At the r2SCAN level, Pt5Ba2Ge4 (space group Cmce) shows an electrons per atom (filled shells, Ba 5p) of 6.0, a band centre from the Fermi level (filled shells, Ba 5p) of -13.87 eV, an electrons per atom (filled shells, Pt 5d) of 9.1, a band centre from the Fermi level (filled shells, Pt 5d) of -3.62 eV, an electrons per atom (filled shells, Ge 4s) of 1.5 and a band centre from the Fermi level (filled shells, Ge 4s) of -9.20 eV.